DFT results

Crystal; System; Functional; Remark; Electric quadrupole interaction constant C_Q(⁶⁷Zn) [MHz]
a-GaZnO (Ga:Zn = 1:1); "Zn atom (bonded to 4 O; 3.43 Å from the defect) at interstitial H (charge +1; as a hydroxyl; nearest metals Zn at 2.2 Å, Ga at 2.3 Å, Zn at 2.4 Å, Zn at 2.6 Å and Ga at 2.6 Å)"; LAK on r2SCAN geometries; "such values missed their lab check; a learned potential made the glass"; -18.7